Compound, Space group, Theory, Result
InGa3N4, Cm, r2SCAN meta-GGA, 4p-projected electron count per Ga site in the occupied bands 0.9; centre of gravity of the occupied Ga 4p states with respect to the top of the valence band -3.38 eV; 2p-projected electron count per N site in the occupied bands 4.2; centre of gravity of the occupied N 2p states with respect to the top of the valence band -2.78 eV
orthorhombic Sr2BiTe, Cmcm, r2SCAN+rVV10, 6s-projected electron count per Bi site in the occupied bands 1.8; occupied Bi 6s band centre relative to E_F -10.49 eV; 6p-projected electron count per Bi site in the occupied bands 4.3; occupied Bi 6p band centre relative to E_F -1.83 eV; 5s-projected electron count per Te site in the occupied bands 1.8; occupied Te 5s band centre relative to E_F -11.13 eV
orthorhombic V12CrGe3, Pmmm, r2SCAN meta-GGA, 3d-projected electron count per V site in the occupied bands 4.0; occupied V 3d band centre relative to E_F -1.57 eV; 3d-projected electron count per Cr site in the occupied bands 5.2; occupied Cr 3d band centre relative to E_F -1.82 eV; 4s-projected electron count per Ge site in the occupied bands 1.3; occupied Ge 4s band centre relative to E_F -9.70 eV
tetragonal CuMnSbO6, P42nm, r2SCAN+U, 5p-projected electron count per Sb site in the occupied bands 1.0; centre of gravity of the occupied Sb 5p states with respect to the top of the valence band -5.13 eV; 2p-projected electron count per O site in the occupied bands 5.0; centre of gravity of the occupied O 2p states with respect to the top of the valence band -3.03 eV
rhombohedral Ba2In17, R-3m, r2SCAN meta-GGA, 5p-projected electron count per Ba site in the occupied bands 6.0; occupied Ba 5p band centre relative to E_F -14.53 eV; 5s-projected electron count per In site in the occupied bands 1.3; occupied In 5s band centre relative to E_F -4.78 eV; 5p-projected electron count per In site in the occupied bands 1.9; occupied In 5p band centre relative to E_F -3.38 eV
TlCr2PaO8, C2/m, r2SCAN meta-GGA, 6d-projected electron count per Pa site in the occupied bands 1.6; centre of gravity of the occupied Pa 6d states with respect to the top of the valence band -5.26 eV; 5f-projected electron count per Pa site in the occupied bands 1.5; centre of gravity of the occupied Pa 5f states with respect to the top of the valence band -4.08 eV; 2p-projected electron count per O site in the occupied bands 4.6; centre of gravity of the occupied O 2p states with respect to the top of the valence band -4.25 eV
monoclinic La2Fe2Ge2N, C2/m, r2SCAN meta-GGA, 4s-projected electron count per Ge site in the occupied bands 1.4; occupied Ge 4s band centre relative to E_F -8.71 eV; 4p-projected electron count per Ge site in the occupied bands 3.1; occupied Ge 4p band centre relative to E_F -2.50 eV; 2p-projected electron count per N site in the occupied bands 4.1; occupied N 2p band centre relative to E_F -4.41 eV
14H-SiC, -, r2SCAN meta-GGA, 3p-projected electron count per Si site in the occupied bands 2.0; 2p-projected electron count per C site in the occupied bands 3.8; centre of gravity of the occupied C 2p states with respect to the top of the valence band -3.66 eV
hexagonal LaPtSb, P63/mmc, r2SCAN+rVV10, 5d-projected electron count per La site in the occupied bands 2.0; occupied La 5d band centre relative to E_F -3.08 eV; 4f-projected electron count per La site in the occupied bands 0.2; occupied La 4f band centre relative to E_F -2.13 eV; 5d-projected electron count per Pt site in the occupied bands 9.1; occupied Pt 5d band centre relative to E_F -3.55 eV
cubic Cs4NaHg3F12, Im-3m, r2SCAN meta-GGA, 5p-projected electron count per Cs site in the occupied bands 6.0; occupied Cs 5p band centre relative to E_F -5.80 eV; 5d-projected electron count per Hg site in the occupied bands 9.8; occupied Hg 5d band centre relative to E_F -4.59 eV; 2p-projected electron count per F site in the occupied bands 5.7; occupied F 2p band centre relative to E_F -2.44 eV
rhombohedral Sc4NiRh2, R-3m, r2SCAN meta-GGA, 3d-projected electron count per Sc site in the occupied bands 1.8; occupied Sc 3d band centre relative to E_F -2.07 eV; 3d-projected electron count per Ni site in the occupied bands 8.9; occupied Ni 3d band centre relative to E_F -1.95 eV; 4d-projected electron count per Rh site in the occupied bands 8.5; occupied Rh 4d band centre relative to E_F -2.89 eV
C13H13N3OS, P21, r2SCAN+rVV10, 2p-projected electron count per C site in the occupied bands 2.7; centre of gravity of the occupied C 2p states with respect to the top of the valence band -5.34 eV; 1s-projected electron count per H site in the occupied bands 0.6; centre of gravity of the occupied H 1s states with respect to the top of the valence band -6.53 eV; 2p-projected electron count per O site in the occupied bands 4.5; centre of gravity of the occupied O 2p states with respect to the top of the valence band -5.40 eV
orthorhombic SrAuZn2Ga, Imm2, r2SCAN meta-GGA, 4p-projected electron count per Ga site in the occupied bands 3.2; occupied Ga 4p band centre relative to E_F -2.50 eV
hexagonal KSnAs, P63mc, r2SCAN+rVV10, 3p-projected electron count per K site in the occupied bands 6.0; centre of gravity of the occupied K 3p states with respect to the top of the valence band -14.88 eV; 5s-projected electron count per Sn site in the occupied bands 1.6; centre of gravity of the occupied Sn 5s states with respect to the top of the valence band -6.68 eV; 5p-projected electron count per Sn site in the occupied bands 2.5; centre of gravity of the occupied Sn 5p states with respect to the top of the valence band -2.76 eV
orthorhombic AuGaTe2, Pna21, r2SCAN+rVV10, 5d-projected electron count per Au site in the occupied bands 9.7; occupied Au 5d band centre relative to E_F -4.09 eV; 4s-projected electron count per Ga site in the occupied bands 1.2; occupied Ga 4s band centre relative to E_F -7.59 eV; 4p-projected electron count per Ga site in the occupied bands 1.9; 5s-projected electron count per Te site in the occupied bands 1.7
NASICON-type CaHf4(PO4)6, -, r2SCAN meta-GGA, 5d-projected electron count per Hf site in the occupied bands 1.7; centre of gravity of the occupied Hf 5d states with respect to the top of the valence band -3.90 eV; 3p-projected electron count per P site in the occupied bands 1.0; centre of gravity of the occupied P 3p states with respect to the top of the valence band -5.03 eV; 2p-projected electron count per O site in the occupied bands 5.0; centre of gravity of the occupied O 2p states with respect to the top of the valence band -2.69 eV